Calculated properties

Q: What does GGA-PBE give for In substituting for Hf in HfZr3O8 in P-4m2 (1 in 4)?
A: The cell length a is 3.625 Å, the length of lattice vector c is 10.56 Å, the average distance from the dopant site to its 4 nearest neighbors is 2.136 Å and the relative change in volume per atom is 0.952 %.